DFT results

When NiFe5CoMn (#123) is calculated with MEAM (force field), the shear modulus (VRH average) is 69.31 GPa, the VRH-averaged elastic modulus E is 183.6 GPa, the C11 is 303.9 GPa, the C12 is 56.40 GPa, the C13 is 157.2 GPa and the C33 is 221.9 GPa.